Calculated properties

SevenNet-l3i5 (machine-learned potential) gives ordered Cd0.8Hg0.2Te0.4Se0.6 [#8] a bulk modulus of 38 GPa.
PBEsol gives Ba2BiAsO6 [#225] a bulk modulus of 140 GPa.
HSE06 gives Pd4Ag2ZnGa [P4/mmm] a bulk modulus of 132 GPa.
rev-vdW-DF2 predicts that Na2PdBr6 [#148] (cell parameters taken from Na2PdCl6) has a bulk modulus of 49 GPa.
r²SCAN gives Sc2FeAl4Sn2 [#139] a bulk modulus of 90 GPa.
SevenNet-l3i5 (machine-learned potential) predicts that CrPt2Cd [#123] has a bulk modulus of 221 GPa.
PBEsol gives ZrCu4Cd [F-43m] a bulk modulus of 147 GPa.
PET-OMat-S (machine-learned potential) gives TiPdNi4 [#216] a bulk modulus of 188 GPa.